DFT results

When Sr3Pd4Ge4 [Immm] is calculated with r²SCAN, the computed band gap Eg is 0.00 eV. When monoclinic CLa2Si2W2 [C2/m, monoclinic] is calculated with r²SCAN, the computed band gap Eg is 0.00 eV. When orthorhombic F2Ge [P2_12_12_1, orthorhombic] is calculated with HSE, the computed band gap Eg is 5.19 eV. We ran HSE on tetragonal strontium manganese fluoride (Sr2MnF6) [P4_2/mnm, tetragonal] and found that its computed band gap Eg is 5.05 eV. We ran HSE on monoclinic O8ScTe2V [P2_1/c, monoclinic] and found that its computed band gap Eg is 3.99 eV. When triclinic GaInSSe3Zn [P1, triclinic] is calculated with HSE, the computed band gap Eg is 2.41 eV. We ran r²SCAN on Pd9PtAl2 [P4/mmm] and found that its computed band gap Eg is 0.00 eV. When orthorhombic magnesium silver arsenide (MgAgAs) [Pnma, orthorhombic] is calculated with HSE, the computed band gap Eg is 0.00 eV. We ran r2SCAN+U on CoP2O7 [P-1] and found that its computed band gap Eg is 1.21 eV. When CsTlSnSe2 [C2/m] is calculated with HSE, the computed band gap Eg is 1.17 eV. We ran r²SCAN on Ca2P6O17 [P21] and found that its computed band gap Eg is 6.25 eV. We ran HSE on monoclinic protactinium tin selenide (PaSnSe3) [P2_1/m, monoclinic] and found that its computed band gap Eg is 1.50 eV.